formula, space group, theory, remark, result, measured
NbTiAlO₆, P4₂nm, r²SCAN, has imaginary modes, electronic permittivity 5.57; refractive index 2.36; birefringence 0.168; reflectance below the gap 0.164; electronic polarisability 13.4 Å³ per formula unit; highest polar longitudinal frequency 827 cm-1, -
FeBiSr₂O₆, P2₁/c, HSE, -, electronic permittivity 5.20; refractive index 2.28; birefringence 0.047; reflectance below the gap 0.152; electronic polarisability 18.5 Å³ per formula unit, -
MoO₅P, P4/n, HSE, -, electronic permittivity 3.84; refractive index 1.96; birefringence 0.061; reflectance below the gap 0.105; electronic polarisability 9.22 Å³ per formula unit, -
Gd₂Si₂O₇, C2/m, HSE, -, electronic permittivity 3.03; refractive index 1.74; birefringence 0.068; reflectance below the gap 0.073; electronic polarisability 14.3 Å³ per formula unit, -
NbO₂, P2₁/c, r²SCAN, -, electronic permittivity 13.7; ionic permittivity 22.2; refractive index 3.70; birefringence 1.276; reflectance below the gap 0.330; electronic polarisability 7.00 Å³ per formula unit, "NbO2 (low-temperature tetragonal, I41/a): electronic permittivity = 7.4 (along c, 298 K, IR reflectance oscillator fit)"
SnCoMgO₄, Imma, HSE, -, electronic permittivity 3.50; refractive index 1.87; birefringence 0.073; reflectance below the gap 0.092; electronic polarisability 8.87 Å³ per formula unit, -
CaVF5, C2/c, HSE, -, electronic permittivity 2.13; refractive index 1.46; birefringence 0.044; reflectance below the gap 0.035; electronic polarisability 6.61 Å³ per formula unit, -
Zr₂CaSrO₆, Cmmm, r²SCAN, has imaginary modes, electronic permittivity 4.26; refractive index 2.06; birefringence 0.024; reflectance below the gap 0.121; electronic polarisability 16.9 Å³ per formula unit; highest polar longitudinal frequency 768 cm-1, -
CdNa₂Ge₂S₆, Cc, HSE, -, electronic permittivity 4.23; refractive index 2.06; birefringence 0.113; reflectance below the gap 0.120; electronic polarisability 33.2 Å³ per formula unit, -
ThTe3, P21/m, r2SCAN and r2SCAN+rVV10, -, electronic permittivity 9.73; ionic permittivity 3.37; refractive index 3.12; birefringence 1.121; reflectance below the gap 0.265; electronic polarisability 25.4 Å³ per formula unit, -
Li2ZnSnS4, Pc, r²SCAN, -, electronic permittivity 4.64; ionic permittivity 2.73; refractive index 2.15; birefringence 0.050; reflectance below the gap 0.134; electronic polarisability 22.4 Å³ per formula unit, -
Bi2S6O21, P-1, r²SCAN, -, electronic permittivity 2.96; ionic permittivity 10.5; refractive index 1.72; birefringence 0.065; reflectance below the gap 0.070; electronic polarisability 36.9 Å³ per formula unit, -
CoTi₃Sn₂P₆O₂₄, P1, HSE, -, electronic permittivity 3.45; refractive index 1.86; birefringence 0.032; reflectance below the gap 0.090; electronic polarisability 50.4 Å³ per formula unit, -
MgCO₃, P321, r²SCAN, -, electronic permittivity 2.65; ionic permittivity 4.13; refractive index 1.63; birefringence 0.177; reflectance below the gap 0.057; electronic polarisability 3.99 Å³ per formula unit, "MgCO3 (magnesite, R-3c): size of the birefringence = 0.191 (at 589 nm); MgCO3 (trigonal): refractive index = 1.7 (at 589 nm, higher of two listed values)"
ZnCdO₂, P-4m2, HSE, -, electronic permittivity 4.36; refractive index 2.09; birefringence 0.018; reflectance below the gap 0.124; electronic polarisability 6.99 Å³ per formula unit, -
NbYCa₂O₆, P2₁/c, r²SCAN, -, electronic permittivity 4.27; ionic permittivity 35.0; refractive index 2.07; birefringence 0.029; reflectance below the gap 0.121; electronic polarisability 16.3 Å³ per formula unit, -
Bi(SO3)F, P21/m, r²SCAN, -, electronic permittivity 3.32; ionic permittivity 13.8; refractive index 1.82; birefringence 0.215; reflectance below the gap 0.085; electronic polarisability 10.8 Å³ per formula unit, -
TaCu₂TlS₄, Ama2, HSE, -, electronic permittivity 5.52; refractive index 2.35; birefringence 0.113; reflectance below the gap 0.162; electronic polarisability 27.0 Å³ per formula unit, -
Sn2O3, R-3, HSE, -, electronic permittivity 4.19; refractive index 2.05; birefringence 0.093; reflectance below the gap 0.118; electronic polarisability 10.3 Å³ per formula unit, -
Mg₂Ba₂Sb₂O, P6₃/mmc, HSE, -, electronic permittivity 7.74; refractive index 2.78; birefringence 0.392; reflectance below the gap 0.222; electronic polarisability 32.7 Å³ per formula unit, -
SnCoF₆, R-3, PBEsol+U, -, electronic permittivity 2.45; ionic permittivity 3.22; refractive index 1.57; birefringence 0.013; reflectance below the gap 0.049; electronic polarisability 8.55 Å³ per formula unit, -
Pb₄IF₇, Cmcm, HSE, -, electronic permittivity 3.82; refractive index 1.96; birefringence 0.082; reflectance below the gap 0.105; electronic polarisability 26.5 Å³ per formula unit, -
Ge₂Se₃S, Cm, HSE, -, electronic permittivity 5.16; refractive index 2.27; birefringence 0.556; reflectance below the gap 0.151; electronic polarisability 23.6 Å³ per formula unit, -
HgMgSe₂, I-42d, r2SCAN and r2SCAN+rVV10, -, electronic permittivity 6.49; ionic permittivity 6.23; refractive index 2.55; birefringence 0.018; reflectance below the gap 0.190; electronic polarisability 16.9 Å³ per formula unit, -